First-principles data

| Formula | Symmetry | Theory | Energy of formation [eV per atom] |
|---|---|---|---|
| N<sub>2</sub>OTaY | Ima2 | SevenNet-0 (machine-learned potential) | -1.95 |